- MoO3, sheet: SCAN electron affinity 6.70 eV
- monoclinic YSc₄Ga₂N₇ (space group #8): DFT-PBEsol density 5.287 g/cm³, mean distance to the nearest neighbour 2.118 Å, lattice constant a 10.65 Å, lattice constant b 3.206 Å, lattice constant c 9.347 Å, β of the conventional cell 94.90 °
- (1 1 0)-oriented tetragonal TiNbC₂ surface (space group #123), 8.8 Å thick film: SevenNet-l3i5 (machine-learned potential) surface energy 1.74 J/m2
- tetragonal ordered KBr₀.₅Cl₀.₅ (space group #123), Cl_Br×, 32-atom cell, μ_i = μ_i(pure element): DFT-PBEsol defect formation energy -0.29 eV
- ordered PdPtBr₃.₅Cl₀.₅, 2D sheet: DFT-PBEsol (remark: doubtful) ionization energy 5.95 eV
- In2TeSe (space group Cm), sheet, 2 layers: rev-vdW-DF2 hole mass (harmonic mean over directions) 2.146 m_e
- triclinic NbS₂Br₂ (space group #2): r²SCAN+D3(BJ) volume 24.3 Å³/atom
- orthorhombic NaBiHf₂O₆ (space group #38): DFT-PBEsol volume 13.8 Å³/atom